Simulation summary

GaPrTeO₆ (P-31c, no. 163) was studied in DFT-r2SCAN, where its electron effective mass m* equals 0.50 mₑ.
Within r²SCAN+rVV10, ZnCeRbS₃ (Cmcm, no. 63) is found to have an electron effective mass m* of 14.00 mₑ.
ordered Mg₀.₅Cd₀.₅O (R-3m, no. 166) was studied in DFT-r2SCAN, where its electron effective mass m* equals 0.26 mₑ.
CrGeS₃ (P2₁/m, no. 11) was studied in r²SCAN+rVV10, where its electron effective mass m* equals 3.00 mₑ.